CdZn6Se7 (space group R3m), +0.75% biaxial strain in the (0001) plane by r2SCAN+D3(BJ) -> harmonic average of the effective mass of holes over crystal directions 0.442 m₀, E_strained − E_unstrained 0.999 meV/atom, mean biaxial stress (tension positive) 0.917 GPa